DFT results

Mg2ZrSiO6 in R3 by PBE → volume per atom 10.2 Å³/atom
MgSn₂ZnO₄ in P4/nmm, no. 129, at a pressure of 1 GPa by HSEsol → computed minimum direct band gap 2.118 eV